DFT (PBEsol) gives Ti2WNi (Fm-3m) a K0 of 190 GPa.
DFT (PBEsol) predicts that orthorhombic La2GaSi (Pmc21) has a K0 of 64 GPa.
PET-OMAD-S+D3(BJ) (machine-learned potential) predicts that Al2CS (P-4m2) has a K0 of 121 GPa.
MACE-MPA-0 (machine-learned potential) predicts that tetragonal CrNi2Ag (P4/mmm) has a K0 of 143 GPa.